{"formula": "polar orthorhombic (Pca21) HfO2 with La on 6.25% of the cation sites and compensating vacancies on 1.56% of the O sites", "case": "(001) film at 0% biaxial strain, one quasi-random Hf30La2O63 cell, uniform polarization reversal with oxygen crossing the cation planes, through Pbcm", "xc": "LDA", "remark": "the same calculation in r2SCAN+rVV10 missed its lab check; real films switch at far lower fields", "intrinsic Ec from the steepest slope of the path (forward) [MV/cm]": 18.6, "backward intrinsic coercive field (maximum-slope estimate from the switching path) [MV/cm]": 18.3}